[SevenNet-l3i5+D3(BJ) (machine-learned potential)] LaNbO4 in I41/amd, tetragonal: elastic stiffness constant C44 = 27.81 GPa, ν (Hill average) = 0.367, polycrystalline longitudinal sound velocity = 5.600 km s⁻¹, polycrystalline shear wave velocity = 2.564 km s⁻¹, θD from the mean sound velocity = 337.4 K
[HISS] NbRuMo4 in Cmmm: V/N = 15 Å³/atom